{"compound": "amorphous InGaZnO4", "system": "O atom (bonded to 4 In; 3.64 Å from the defect) at an O vacancy (charge +2; the missing O was bonded to 1 In, 1 Ga and 1 Zn; nearest metals In at 2.1 Å, Ga at 2.3 Å, Zn at 2.4 Å, In at 3.0 Å and In at 3.4 Å)", "method": "LAK on r²SCAN geometries", "remark": "such values missed their lab check; a learned potential made the glass", "nuclear quadrupole coupling constant C_Q of ¹⁷O [MHz]": -2.90}